DFT-r2SCAN run on CaHg2Bi intermetallic (space group #139) finished: total magnetic moment per atom = 0.00 μB/atom
r²SCAN+D4 run on LiZrGe (space group P4/nmm) finished: volume per atom = 17.5 Å³/atom
DFT-r2SCAN run on zinc-blende aluminum phosphide finished: κ_L along a at 300 K (BTE, r2SCAN) = 106.58 W m-1 K-1, κ_lat,b (300 K, BTE, r2SCAN) = 106.58 W m-1 K-1, lattice thermal conductivity along [001] at 300 K obtained by solving the BTE with r2SCAN force constants = 106.58 W m-1 K-1, thermal-conductivity-weighted median phonon mean free path at 300 K from r2SCAN BTE calculations = 192.4 nm, r2SCAN-BTE orientationally averaged lattice thermal conductivity at 300 K in the isotopically pure limit = 106.58 W m-1 K-1, fractional four-phonon contribution to the inverse lifetime of heat-carrying phonons at 300 K from Boltzmann transport theory at the r2SCAN level = 8.5 %; vs measured: thermal conductivity = 0.9 W/(cm K) (300 K), thermal conductivity = 92 W/(m K) (sphalerite, 300 K)
r²SCAN+rVV10 run on CuSbP2Se6 (space group #148) finished: K_0 = 27 GPa